Simulation summary

amorphous InGaZnO4 (cooled at 270 K/ps), O atom (bonded to 1 In, 1 Ga and 2 Zn; 3.37 Å from the defect) at an O vacancy holding one H (charge -1; as H on metal; the missing O was bonded to 1 In, 1 Ga and 2 Zn; nearest metals Zn at 1.7 Å, Zn at 1.8 Å, Ga at 1.8 Å, In at 2.6 Å and Zn at 3.3 Å) | r²SCAN (remark: not checked against measurements; a learned potential made the glass; it may ionize in a larger cell; metals trap two of the electrons, and in HSE06 such forms are almost never as stable as charge +1; without the cell's charged background, about 0.2 eV higher per unit of positive charge; with the core hole its sign may differ) | O 1s binding energy shift in the initial-state approximation, relative to the O mean in the pristine film: 0.08 eV | ΔE_B(O 1s, initial state) with respect to the same site in the defect-free cell: -0.26 eV